DFT results

TASK predicts that substitutional Hf on an Zn site near the amorphous HfO2/amorphous InGaZn4O7 interface (interface 1, depth 4.1 Å into a-InGaZn4O7, 4 oxygen neighbors) (remark: one site in one model; shallow levels aren't counted) has a thermodynamically stable charge state for all Fermi levels in the gap of amorphous InGaZn4O7 of 2 e.
HISS gives substitutional Si on an Al site near the amorphous Al2O3/amorphous InGaZn4O7 interface (interface 1, depth 2.0 Å into a-Al2O3, 4 oxygen neighbors) (remark: one site in one model; shallow levels aren't counted) a thermodynamically stable charge state for all Fermi levels in the gap of amorphous InGaZn4O7 of 1 e.